Task: estimate the DFT-PBEsol result for barium tritelluride (BaTe3) (P-421m) (remark: doubtful).
Answer: d_avg (Te site to first-shell neighbours) 2.997 Å